Simulation summary

Task: estimate the r2SCAN molecular dynamics result for the recoil ejection of H from the surface of hydroxylated MgO(111), with 13.1 bridging OH per nm² (one trajectory with 5.644 eV imparted along the outward normal to the topmost atom, H, held to the surface by 1 H-O bond, 0.91 nm² surface cell at 0 K).
Answer: instantaneous E_k of H in the surface-normal direction at 1.81 fs 2.99 eV, instantaneous E_k of H in the surface-normal direction at 4.72 fs 0.96 eV, instantaneous E_k of H in the surface-normal direction at 9.66 fs 0.38 eV and instantaneous E_k of H in the surface-normal direction at 16.9 fs 0.21 eV

Q: What does GGA-PBEsol give for wurtzite AlN:O with 6.25% anion-site substitution and 2.08% of cation sites vacant for charge compensation ((0001) film at -2% biaxial strain, Al47N45O3 cell, uniform polarization reversal through the layered hexagonal structure) (remark: the same calculation in r2SCAN+rVV10 missed its lab check; real films switch at far lower fields)?
A: The homogeneous-switching coercive field from the path's steepest slope, forward is 43.1 MV/cm and the intrinsic coercive field for backward switching, from the steepest slope of the energy path is 43.1 MV/cm.

Task: estimate the r²SCAN result for B on Si's site next to P on Si's site in Si2N2O (Cmc21) (charge 0, C1 symmetry, atom: the defect's P, with 1 O and 3 N as neighbours).
Answer: highest single-atom vibrational wavenumber with all other atoms frozen 818 1/cm, Einstein-oscillator wavenumber ν̃_E for one atom vibrating along its second-stiffest axis in an otherwise rigid lattice 609 1/cm and single-atom vibrational frequency in the softest direction with all other atoms frozen 595 1/cm

Task: estimate the r2SCAN+rVV10 result for the reaction Ti(NMe2)4 → Ti(NMe2)3* + NMe2* (dissociative adsorption) on bare Pd(111) facet (lateral cell area of 1.05 nm²) (remark: crowded by its periodic images; r2SCAN+rVV10's magnetism here may be an artefact; the saddle may be that of another motion).
Answer: difference in zero-point energy between the transition state and the adsorbed state -0.09 eV and ΔZPE of the transition state relative to the separated reactants -0.09 eV

Task: estimate the HSE result for C on O's site next to La on Hf's site in monoclinic HfO2 (P21/c) (charge +2, spin 1/2, on the O site with 3 Hf at a mean 2.08 Å, about C1 symmetry, nucleus: Hf with 7 O at 2.02 to 2.27 Å, 3.21 Å from the atom with the most spin).
Answer: Voronoi spin population of the atom 0.014 electrons, atomic s spin population ρ_s (PAW sphere) 0.001 electrons, p-orbital spin population in the atom's PAW sphere 0.001 electrons and d-projected spin magnetization within the atom's PAW sphere 0.011 electrons

Q: What does PBEsol on HSE06 geometries give for hydrogen in an interstitial position next to aluminum at the titanium position in rutile TiO2 (charge -1, spin 1/2, about C1 symmetry, nucleus: Ti with 6 O at 1.87 to 2.05 Å, 2.89 Å from the atom with the most spin)?
A: The Voronoi spin population of the atom is 0.101 electrons.

Task: estimate the rev-vdW-DF2 result for the band of the antisymmetric C-H stretch of CH3 bonded to N (the highest in wavenumber of 3 such; one mode per cell) at the reacting site before the step O-H* + (O)2Hf(NEtMe)2* → (O)3Hf(NEtMe)* + HNEtMe (earlier: Hf(NEtMe)4 binds at O-H and loses NEtMe as HNEtMe, then the grafted group loses NEtMe as HNEtMe to another O-H) on amorphous SiO2 surface model (OH coverage = 4.1 nm⁻²) (A_cell = 1.5 nm²) (remark: not checked against measurements; one small patch, and a learned potential made the glass).
Answer: IR intensity per cell with the field normal to the surface 1.7 km/mol

Q: What does HISS give for V_O–2F complex near the interface of a-HfO2 on a-SiO2 (2.7 angstroms inside the HfO2 (amorphous) from interface 1) (remark: one site in one model; a metastable level in HSE06; the glass itself may hold the carrier; includes a wider rearrangement of the stack; the same calculation in HSE06 missed its lab check)?
A: The (+1/0) charge transition level above the VBM of amorphous HfO2 is 0.27 eV.

Q: What does HSE give for zinc at the lanthanum position in hexagonal La2O3 (P-3m1, trigonal) (charge -2, spin 1/2, about Cs symmetry, nucleus: O with 1 Zn at 2.14 Å and 3 La at 2.40 to 2.43 Å, 2.14 Å from the atom with the most spin, mean of 3 alike) (remark: this charge is never the stable one)?
A: The isotropic ¹⁷O HFCC is -55.4 MHz, the ¹⁷O anisotropic hfi parameter (A∥ − a)/2 is -5.95 MHz, the ¹⁷O NQCC is -2.51 MHz, the η_EFG is 0.25, the Voronoi spin population of the atom is 0.050 electrons and the atomic s spin population ρ_s (PAW sphere) is 0.006 electrons.

Q: What does LAK ΔSCF on r2SCAN geometries give for an O atom (of a hydroxyl; neighbours In at 2.32 Å (which has 6 O), In at 2.32 Å (5 O), In at 2.38 Å (5 O); H at 0.977 Å; 0.98 Å from the defect) at an O vacancy holding two H (charge +2; as one H on metal and a hydroxyl; the missing O was bonded to 4 In; nearest metals In at 2.1 Å, In at 2.1 Å, In at 2.4 Å, In at 2.6 Å and In at 3.5 Å) in In2O3 in the amorphous state (remark: a learned potential made the glass; without the cell's charged background, about 0.2 eV higher per unit of positive charge)?
A: The O 1s XPS binding energy shift vs. the mean over O atoms in the defect-free film is 2.46 eV.

Q: What does r²SCAN give for interstitial vanadium atom at the Frank partial dislocation bounding an extrinsic stacking fault in Si (Fd-3m, cubic) (Burgers vector 1/3⟨111⟩, line along ⟨110⟩, fault plane (111), core structure: 5/7 ring, with every atom fourfold, one defect per 15.4 Å of line) (remark: this method missed its lab check)?
A: The binding energy to the dislocation (positive = attractive) for a mid-gap Fermi level, charge state 0 at the core and +1 in the bulk is 0.61 eV, the defect–dislocation interaction energy at defect charge q = +2, with attraction counted as positive is 0.31 eV, the defect–dislocation interaction energy at defect charge q = +1, with attraction counted as positive is 0.47 eV and the defect–dislocation interaction energy at defect charge q = 0, with attraction counted as positive is 0.79 eV.

Task: estimate the r2SCAN on r2SCAN+rVV10 geometries result for intact adsorbed HfCl4 on bare GaN(10-10) (coverage 1.01 per nm²).
Answer: ΔE_vac (adsorbate-covered minus adsorbate-free surface) 0.26 eV

Q: What does PBEsol with a finer k-mesh on r2SCAN+rVV10 geometries give for a polar Pca2_1 Hf0.5Zr0.5O2(001) slab between the (110) faces of two tungsten electrodes shorted together (8-cation-layer film, cation-ordered, strained bcc W electrodes matching the film, abrupt single domain, cubic fluorite taken as zero polarization, Pt in place of W in the top electrode's first plane) (remark: not checked against measurements; an electrode reconstructed)?
A: The energy difference between polarization states (up minus down) is -1.02 J m-2.

Q: What does PBE0-D3(BJ)//ωB97X-D3(BJ) give for the gas-phase dissociation BMe2(CH2Ph) → BMe(CH2Ph) + CH3 (remark: not checked against measurements)?
A: The bond dissociation energy D_0 is 4.31 eV.

Q: What does r²SCAN give for lithium at the beryllium position in wurtzite BeO (P63mc, hexagonal) (net spin moment: 2 μB for charge +1, 1 μB for charge 0) (remark: one charge would lose its carrier to a band; depends on the cell's size; such barriers missed their lab check, and real ones can be far lower)?
A: The hole capture barrier E_b (classical, CCD, initial charge state q = 0) is 0.20 eV.

Q: What does r²SCAN give for P-on-In defect near the interface of Al2O3 on an In-terminated InP(001) substrate (0.4 Å into the InP from interface 1, the upper cation-terminated (001) face of InP against Al2O3, site bonded to 3 O + 2 P) (remark: one site in one model; a metastable level in HSE06; a charge may be bound only by the small cell; the same calculation in HSE06 missed its lab check)?
A: The energy of the +1/0 transition level relative to the valence-band edge of InP is 0.36 eV.

Q: What does ωB97X-D3(BJ) give for an intermediate complex in the ligand exchange IrCl(CO)3 + AlI3 → IrI(CO)3 + AlClI2 in the gas phase (off-path singlet with both the original and the newly formed bonds)?
A: The entropy relative to the separated reactants at 298 K and 1 bar is -179.5 J/(mol K) and the Hirshfeld charge of the first reactant fragment is 0.18 e.

Task: estimate the harmonic transition-state theory on rev-vdW-DF2 result for the bond-breaking step MoO2Cl2* → MoOCl2* + oxygen adatom on molybdenum (321) with a preadsorbed NH density of 12.6 nm⁻² (lateral cell area: 1.11 nm²) (remark: this method missed its lab check on clean surfaces' barriers; the barrier may be far too high, as the path may not begin at the reactant's lowest pose; the layer rearranges into a higher form than its reference, and a lower one may exist; the barrier may be far too high, as the top wasn't joined to the reactant; no saddle, as the path falls straight to the products; may be too fast, as any rise to the separated fragments isn't counted).
Answer: log10(reaction probability per collision from the gas) at 300 °C, site blocking by the layer ignored 0.0

Task: estimate the HSE06 on r2SCAN geometries result for an O atom (bonded to 3 In and 1 Zn at 1.93 to 2.55 Å) in amorphous In-Zn oxide (In:Zn = 2:1) (defect-free, quenched sample 3) (remark: such values missed their lab check; a learned potential made the glass).
Answer: C_Q(¹⁷O) 3.26 MHz

Task: estimate the transition-state theory on PBEsol with r2SCAN+rVV10's prefactor result for a single Al adatom on Al(111) with Ti in a quarter of its top layer (remark: not checked against measurements; the added element's arrangement is assumed; only a scale, as the barrier is under 3 kT).
Answer: surface-diffusion hop rate per path, lowest-barrier direction, 25 °C 6.2e+11 s⁻¹, surface-diffusion hop rate per path, lowest-barrier direction, 100 °C 8.5e+11 s⁻¹, surface-diffusion hop rate per path, lowest-barrier direction, 250 °C 1.2e+12 s⁻¹ and surface-diffusion hop rate per path, lowest-barrier direction, 400 °C 1.5e+12 s⁻¹

Task: estimate the HSE06 on r2SCAN geometries result for an In atom (bonded to 6 O; 3.59 Å from the defect) at an O vacancy (charge 0; the missing O was bonded to 4 Zn; nearest metals Zn at 1.6 Å, Zn at 1.7 Å, Zn at 1.8 Å, Zn at 2.5 Å and In at 3.0 Å) in a-InZnO (In:Zn = 1:5) (remark: such values missed their lab check, which had only other elements; a learned potential made the glass; it may ionize in a larger cell).
Answer: ¹¹⁵In quadrupolar coupling constant C_Q -112 MHz

Task: estimate the r2SCAN-D4//ωB97X-D3(BJ) result for the gas-phase reaction Mo(cyclo[CH2CHCHCHCHCHCH])(CO)2 + Si(OH)(OSiH3)3 → MoH(OSi(OSiH3)3)(cyclo[CH2CHCHCHCHCHCH])(CO)2 (second reactant: a molecular model of a lone silanol; surface modeled: silica) (remark: not checked against measurements).
Answer: enthalpic barrier at 298 K from infinitely separated reactants along the singlet reaction path -30.7 kJ mol⁻¹

Task: estimate the r2SCAN + one-dimensional multiphonon theory with HSE06 coupling result for vanadium at the zirconium position in monoclinic ZrO2 (P21/c, monoclinic) (net spin moment: 0 μB for charge +1, 1 μB for charge 0) (remark: the host also self-traps holes; depends on where the coupling is taken; such values missed their lab check badly, and real capture can be far faster).
Answer: direct multiphonon hole capture cross-section at 300 K, charge state 0 2.7e-16 cm²

Task: estimate the LC-ωPBE-D3(BJ)/SMD//B3LYP-D4 result for the reaction of the F⁻ anion with In(OH)2(H2O)–NHIn(OH)2(H2O) (model compound for InN) that cleaves the In–N linkage in water (3 added explicit waters, c(etchant) = 1 mol/L, via initial addition of the new group to the metal) (remark: this method missed its lab check; includes the metal's uptake of water; the metal may hold too few waters; forms with a further bridge, which can be much lower, were left out).
Answer: relative Gibbs energy of the pre-reactive complex (25 °C, separated reactants as zero) -11.4 kJ mol⁻¹, ΔG_TS1 relative to the sum of the isolated reactants (In–F bond making, T = 25 °C) 16.6 kJ mol⁻¹, G(TS2) − G(separated reactants) for the In–N bond-breaking step at 25 °C 42.2 kJ mol⁻¹ and Gibbs free energy change from the separated reactants to the product complex at 25 °C -31.2 kJ mol⁻¹